Computed values

compound  space group  functional  remark  formation energy [eV/atom]
Y2Ni3B6  Cmmm  SevenNet-l3i5 (machine-learned potential)  -  -0.57
AgCu  Cmmm  PET-MAD-S 1.6 (machine-learned potential)  -  0.09
TlAsP2Se6  P21  LDA  doubtful: it includes the strain energy of another functional's geometry  -0.06
Y2FeIrGa4  Amm2  r2SCAN+rVV10  not the ground state; doubtful: it includes the strain energy of another functional's geometry  -0.63
Ir3S8  R-3  r2SCAN  -  -0.45
Mg3VRh4  R-3m  HSE06  doubtful: it includes the strain energy of another functional's geometry  -0.67
Sr2Mg2Ag3AuZn2  C2  r2SCAN  doubtful: it includes the strain energy of another functional's geometry  -0.31
Ti2Co2Cu  P4/mbm  r2SCAN+rVV10  -  -0.15
CaSb2F12  P-1  r2SCAN+D3(BJ)  -  -2.86
CsLiI2  P4/nmm  r2SCAN  -  -1.70
Pd6AuSb2  C2/m  HSE06  doubtful: it includes the strain energy of another functional's geometry  -0.49
Mo5Se8Te2  Cm  r2SCAN  doubtful: it includes the strain energy of another functional's geometry  -0.65
CaAuCuGe2  I-4m2  PET-OMAD-S (machine-learned potential)  -  -0.44
Sn3GeO4  P1  r2SCAN+rVV10  -  -1.40
TiCoAl  Cmcm  mBEEF  doubtful: it includes the strain energy of another functional's geometry  -0.51
SrZnBiH  P3m1  HSE06  -  -0.59
Fe2Co5Pt  R3m  r2SCAN  -  0.01
CoNiSnSb  Pmma  SevenNet-0 (machine-learned potential)  -  -0.20
Sc6Sn2Si  P-62m  r2SCAN  -  -0.67
FeB-type zirconium monogermanide  -  r2SCAN  -  -0.88
BaRu2O6  P-31m  HSE06  -  -1.30
ScFeCo2Sb2  Pmn21  MACE-MPA-0 (machine-learned potential)  -  -0.30
Lu2Zr2O7  C2/m  SevenNet-0 (machine-learned potential)  -  -3.46
BaMgPt2In  I-4m2  SOGGA  doubtful: it includes the strain energy of another functional's geometry  -0.64
Ti3VC2Sb2  P3m1  OFR2  doubtful: it includes the strain energy of another functional's geometry  -0.70
SrAg2Al2  I4/mmm  HSE06  doubtful: it includes the strain energy of another functional's geometry  -0.22
Al2Ga2TeSeS2  Cm  r2SCAN+D3(BJ)  -  -0.73
TiAlV2C4  C2/m  r2SCAN  -  -0.47
Y2Ni6Al3Tl  C2/m  TM  doubtful: it includes the strain energy of another functional's geometry  -0.42
LaPtAuSi2  P4/nmm  r2SCAN+SOC  doubtful: it includes the strain energy of another functional's geometry  -1.01
Bi3AsSe3O4  Amm2  PBEsol  -  -0.83
TaNbP4  P-1  MACE-MPA-0 (machine-learned potential)  -  -0.66